Q: What does AM05 give for Sb incorporated on the P sublattice in Na3As-type Na3P (1 in 6)?
A: The theoretical largest energy gap near the Fermi level is 0.347 eV and the theoretical ε(lowest unoccupied) − ε(highest occupied) is 0.347 eV.